Calculated properties

HSE06 predicts that Hf4RhCu [#123] has a density of states within about 0.2 eV of the Fermi level of 0.473 states/eV per atom.
r2SCAN predicts that Zr5BSn3 [#193] has a density of states within about 0.4 eV of the Fermi level of 0.580 states/eV per atom.
r2SCAN-L gives LaIrAl3 [#107] (remark: doubtful: it includes the strain energy of another functional's geometry) a formation energy of -0.76 eV/atom.
PBEsol gives Mn_Co in MoCoGa [#216] (1 of 8 replaced) (remark: doubtful) a substitution energy of 1.00 eV.
PBEsol predicts that a (11-20) film of KZrTe2 (about 8 Å thick (on the ordered crystal's own axes), with Cs for the outermost K) has a work function of 3.05 eV.
AM05 predicts that Cl_O (site 4 of 6) in Ca2LaRuO6 [#7] (1 of 24 replaced) (remark: not the ground state) has a computed gap between filled and empty levels of 0.000 eV.
HISS predicts that a nanosheet of NiCl2 [#186] (1-layer) has an electron affinity of 3.66 eV.
N12 gives Ag_Mg (site 2 of 3) in Mg5RhCu4 [#123] (1 of 20 replaced) a density of states within about 0.4 eV of the Fermi level of 0.310 states/eV per atom.
HISS predicts that a film with its surfaces parallel to the (100) planes of Na3H2I (roughly 9 angstroms thick, using the ordered phase's crystallographic axes, outermost sodium atoms replaced by rubidium) has an ionization potential of 4.51 eV.
r2SCAN+rVV10 gives Mn_Ru in FeSi-type RuGe (1 of 16 replaced) a net spin moment of the cell of 5 μB and a largest spin moment on one atom of 3.761 μB.
r2SCAN gives Lu2AlGaC2 [Pm] a volume of 15.1 Å³/atom.
HSE06 predicts that GeTe2 (110) [#122] (slab thickness = 8.3 Å) has a computed band gap of 0.51 eV. In experiments on GeTe2 (amorphous), the optical gap is 0.85 eV (film, as-deposited by vacuum evaporation, Tauc plot).